r2SCAN meta-GGA run on TbCuAs2 (#129) finished: formation energy per atom = -0.95 eV per atom
r2SCAN meta-GGA run on Rb2TcH9 (#189) finished: formation energy per atom = -0.28 eV per atom